Simulation summary

1. cubic InP in F-43m, No. 216, manganese replacing indium (Mn_{In}), q = -1, S = 5/2, approximately T_d symmetry: r²SCAN on HSE06 geometries spin population summed over all In atoms 0.19 electrons, spin population summed over all Mn atoms 4.57 electrons, spin population summed over all P atoms 0.24 electrons